First-principles data

At the r²SCAN level, cubic Co2MgSi (#225) shows a calculated band gap of 0.00 eV.

According to vdW-DF2, hexagonal BaNbAs2 (#194) has a volume of 27.1 Å³/atom.